Formula, Space group, Case, Functional, Remark, Surface energy per unit area [J m-2], expt.
(10-11)-oriented hexagonal AlN2Ta surface, "P6_3mc, hexagonal", -, r2SCAN meta-GGA, may be polar, 1.97, -
(101)-oriented monoclinic Nb2O6Ta surface, "P2_1/c, monoclinic", -, r2SCAN meta-GGA, perhaps lowered by a distortion, 1.32, -
Mg3FeGeO6, C2, (110) surface, r2SCAN meta-GGA, -, 1.15, -
(100)-oriented orthorhombic P3TaZn2 surface, "Cmc2_1, orthorhombic", -, r2SCAN meta-GGA, -, 0.42, -
(331)-oriented cubic HfRuTe surface, "F-43m, cubic", -, r2SCAN meta-GGA, may be polar, 1.59, -
orthorhombic lithium nitridoferrate(III) (Li3FeN2), "Ibam, orthorhombic", (011) slab, r2SCAN meta-GGA, perhaps lowered by a distortion, 1.51, -
(031)-oriented orthorhombic Br2Cu3Se surface, "Imm2, orthorhombic", -, r2SCAN meta-GGA, -, 0.18, -
(001)-oriented orthorhombic Ga2TiZn surface, "Pmma, orthorhombic", -, r2SCAN meta-GGA, -, 1.39, -
(213)-oriented anatase-type zirconium oxide surface, "I4_1/amd, tetragonal", -, DFT (PBEsol), -, 1.13, "ZrO2 (monoclinic, P21/c): mean surface energy = 3.4 J/m² (surface enthalpy, anhydrous surface, averaged over facets, calorimetry on nanoparticles)"
NaNiAsO4, R-3, (0001) surface, r2SCAN+U+rVV10, -, 0.42, -
Ni5CuB6, Amm2, "(001) surface, no spin", r2SCAN meta-GGA, -, 1.81, -
Y4Sb3O, I-42d, (301) surface, r2SCAN meta-GGA, -, 0.76, -
(010)-oriented monoclinic CuO7Se2 surface, "C2/c, monoclinic", -, r2SCAN+U+rVV10, -, 0.28, -
LiCuAl, P3m1, (11-20) surface, r2SCAN meta-GGA, -, 1.11, -
(01-12)-oriented rhombohedral Al8La7O24Th surface, "R32, rhombohedral", -, r2SCAN meta-GGA, -, 1.54, -
(100)-oriented orthorhombic Al4AsSb3 surface, "Pmn2_1, orthorhombic", -, r2SCAN+rVV10, -, 0.72, -
TaW2CoB3, Cmcm, (131) surface, r2SCAN meta-GGA, -, 3.48, -
Cu3(BO3)2, P-1, (102) surface, r2SCAN+U+rVV10, -, 0.86, -
(210)-oriented monoclinic Be2GeN4Si surface, "Pc, monoclinic", -, r2SCAN meta-GGA, -, 2.30, -
ZnNiP2S6, Cc, (10-1) surface, r2SCAN+rVV10, -, 0.42, -
AgBiCu15Ga8Al7Te32, P-4, (111) surface, r2SCAN meta-GGA, may be polar, 0.48, -
(100)-oriented cubic CoRuSc2 surface, "Fm-3m, cubic", -, r2SCAN meta-GGA, -, 1.99, -
As4S6, Fd-3m, (110) surface, r2SCAN+rVV10, -, 0.08, -
(110)-oriented orthorhombic GeTi surface, "Pnma, orthorhombic", -, DFT (PBEsol), -, 1.60, -